{"compound": "Fe3PtP4", "space_group": "Pm", "method": "r²SCAN", "NN Fe–P separation [Å]": 2.15, "NN Pt–P separation [Å]": 2.31}
{"compound": "Zr4FePd", "space_group": "P4/mcc", "method": "r²SCAN", "formation energy [eV atom⁻¹]": -0.2}
{"compound": "AgCoPtO4", "space_group": "Imma", "method": "r²SCAN+U shifted to the HSE06 gap", "refractive index extrapolated to infinite wavelength": 2.68, "ε∞": 7.16, "index of refraction at 589 nm": 2.94, "long-wavelength birefringence": 0.194, "Δn at 589 nm": 0.241, "threshold energy for direct absorption of 1 per micrometer [eV]": 2.58}
{"compound": "LaMg6Ga2", "space_group": "P4/mmm", "method": "r²SCAN", "main component Vzz of the EFG tensor at La [×10²¹ V/m²]": 5.98, "La-site field-gradient asymmetry parameter": 0.00, "absolute value of the nuclear quadrupole coupling constant of lanthanum [MHz]": 29.8, "frequency of the uppermost La NQR line [MHz]": 6.38, "main component Vzz of the EFG tensor at Ga [×10²¹ V/m²]": 2.86, "Ga-site field-gradient asymmetry parameter": 0.00}
{"compound": "RbAgMnCl4", "space_group": "P2_1/m", "method": "r²SCAN+U+rVV10", "energy separation to the next valence band of the same spin [eV]": 0.15}
{"compound": "Na3SbO4", "space_group": "P2/c", "system": "121Sb Mössbauer effect", "method": "r²SCAN", "Sb Mössbauer shift δ (w.r.t. InSb) [mm/s]": 7.37, "antimony nuclear quadrupole coupling e²Qq [mm/s]": -3.82, "main component Vzz of the EFG tensor at Sb [×10²¹ V/m²]": 8.72, "Sb-site field-gradient asymmetry parameter": 0.50}
{"compound": "La8P3S5", "space_group": "R-3m", "method": "r²SCAN+rVV10", "remark": "metallic, and in good metals electrons carry most of the heat", "Pugh's ratio B/G": 1.77, "longitudinal elastic wave velocity (vl) [km s⁻¹]": 5.19, "shear wave velocity [km s⁻¹]": 2.94, "mean sound velocity vm [km s⁻¹]": 3.27, "ΘD [K]": 328, "minimal lattice thermal conductivity (k_min) [W/m-K]": 0.70}
{"compound": "HfPtGe", "space_group": "Pnma", "method": "r²SCAN", "imaginary part of the dielectric constant due to interband transitions at 3 eV": 18, "imaginary part of the dielectric constant due to interband transitions at 5 eV": 11}